Calculated properties

crystal & symmetry & method & result \\
\hline
monoclinic Na3HfV2S6 (sodium hafnium vanadium sulfide) & C2/m & r²SCAN & electrons per atom (filled shells, Hf 5d) 2.6; electrons per atom (filled shells, V 3d) 3.7; band centre from the valence band top (filled shells, V 3d) -1.54 eV; electrons per atom (filled shells, S 3p) 4.9; band centre from the valence band top (filled shells, S 3p) -3.31 eV \\
triclinic C12H11BrN2O2 & P-1 & r²SCAN+rVV10 & electrons per atom (filled shells, N 2p) 3.5; band centre from the valence band top (filled shells, N 2p) -4.70 eV; electrons per atom (filled shells, Br 4p) 5.0; band centre from the valence band top (filled shells, Br 4p) -2.57 eV \\
tetragonal Fe2CoGaN (iron cobalt gallium nitride) & P4/mmm & r²SCAN & electrons per atom (filled shells, Fe 3d) 6.7; band centre from the Fermi level (filled shells, Fe 3d) -2.83 eV; electrons per atom (filled shells, Co 3d) 7.8; band centre from the Fermi level (filled shells, Co 3d) -2.51 eV; electrons per atom (filled shells, Ga 4s) 1.3; band centre from the Fermi level (filled shells, Ga 4s) -8.06 eV \\
orthorhombic Sr2Au5Si3 (strontium gold silicide) & Ibam & r²SCAN & electrons per atom (filled shells, Au 5d) 9.7; band centre from the Fermi level (filled shells, Au 5d) -5.19 eV; electrons per atom (filled shells, Si 3p) 3.3; band centre from the Fermi level (filled shells, Si 3p) -3.48 eV \\
monoclinic K2NdP2S7 & P21/c & r²SCAN+rVV10 & electrons per atom (filled shells, K 3p) 6.0; band centre from the valence band top (filled shells, K 3p) -12.90 eV; electrons per atom (filled shells, Nd 5d) 1.8; electrons per atom (filled shells, P 3p) 2.9; electrons per atom (filled shells, S 3p) 4.7; band centre from the valence band top (filled shells, S 3p) -2.10 eV \\
monoclinic intermetallic Ba8PtAgAu2 & P2/m & r²SCAN & electrons per atom (filled shells, Ba 5p) 6.0; band centre from the Fermi level (filled shells, Ba 5p) -14.59 eV; electrons per atom (filled shells, Pt 5d) 9.5; band centre from the Fermi level (filled shells, Pt 5d) -3.08 eV; electrons per atom (filled shells, Ag 4d) 9.9; band centre from the Fermi level (filled shells, Ag 4d) -5.23 eV \\
tetragonal intermetallic CrRh5Pd2 & I4/mmm & r²SCAN & electrons per atom (filled shells, Cr 3d) 4.8; band centre from the Fermi level (filled shells, Cr 3d) -2.41 eV; electrons per atom (filled shells, Rh 4d) 8.2; band centre from the Fermi level (filled shells, Rh 4d) -2.93 eV; electrons per atom (filled shells, Pd 4d) 9.2; band centre from the Fermi level (filled shells, Pd 4d) -3.13 eV \\
trigonal RbAgTeCl6 & P312 & r²SCAN+rVV10 & electrons per atom (filled shells, Rb 4p) 6.0; band centre from the valence band top (filled shells, Rb 4p) -9.48 eV; electrons per atom (filled shells, Ag 4d) 9.9; band centre from the valence band top (filled shells, Ag 4d) -1.40 eV; electrons per atom (filled shells, Te 5s) 2.0; band centre from the valence band top (filled shells, Te 5s) -10.84 eV \\
tetragonal intermetallic MnRhAl2 & P4/mmm & r²SCAN & electrons per atom (filled shells, Mn 3d) 5.9; band centre from the Fermi level (filled shells, Mn 3d) -2.27 eV; electrons per atom (filled shells, Rh 4d) 8.5; band centre from the Fermi level (filled shells, Rh 4d) -3.25 eV; electrons per atom (filled shells, Al 3p) 2.2; band centre from the Fermi level (filled shells, Al 3p) -4.12 eV \\
orthorhombic intermetallic Ni5Cu7 & Cmmm & r²SCAN & electrons per atom (filled shells, Ni 3d) 8.9; band centre from the Fermi level (filled shells, Ni 3d) -1.79 eV; electrons per atom (filled shells, Cu 3d) 9.8; band centre from the Fermi level (filled shells, Cu 3d) -3.04 eV \\
triclinic YCuMo2O8 (yttrium copper molybdenum oxide) & P1 & r²SCAN & electrons per atom (filled shells, Y 4d) 1.0; band centre from the valence band top (filled shells, Y 4d) -5.13 eV; electrons per atom (filled shells, Cu 3d) 9.6; band centre from the valence band top (filled shells, Cu 3d) -0.98 eV; electrons per atom (filled shells, Mo 4d) 3.4; band centre from the valence band top (filled shells, Mo 4d) -6.15 eV \\
orthorhombic GaCr3N2 (gallium chromium nitride) & Cmcm & r²SCAN & electrons per atom (filled shells, N 2p) 4.2; band centre from the Fermi level (filled shells, N 2p) -5.78 eV \\
Y2NiRh3As4 & P-4m2 & r²SCAN & electrons per atom (filled shells, As 4s) 1.6; band centre from the Fermi level (filled shells, As 4s) -12.13 eV; electrons per atom (filled shells, As 4p) 3.6; band centre from the Fermi level (filled shells, As 4p) -4.53 eV \\
monoclinic LaFe4Cm3O12 & Pm & r²SCAN+U & electrons per atom (filled shells, Cm 6d) 1.2; band centre from the valence band top (filled shells, Cm 6d) -3.17 eV; electrons per atom (filled shells, Cm 5f) 7.1; band centre from the valence band top (filled shells, Cm 5f) -0.89 eV; electrons per atom (filled shells, O 2p) 5.0; band centre from the valence band top (filled shells, O 2p) -2.60 eV \\
hexagonal intermetallic Pd3Pt3In & P63/m & r²SCAN & electrons per atom (filled shells, Pd 4d) 9.3; band centre from the Fermi level (filled shells, Pd 4d) -2.54 eV; electrons per atom (filled shells, Pt 5d) 9.0; band centre from the Fermi level (filled shells, Pt 5d) -2.86 eV; electrons per atom (filled shells, In 5s) 1.1; band centre from the Fermi level (filled shells, In 5s) -6.82 eV \\
Ni2Pt & Pnma & r²SCAN & electrons per atom (filled shells, Ni 3d) 8.7; band centre from the Fermi level (filled shells, Ni 3d) -2.19 eV; electrons per atom (filled shells, Pt 5d) 9.0; band centre from the Fermi level (filled shells, Pt 5d) -3.87 eV \\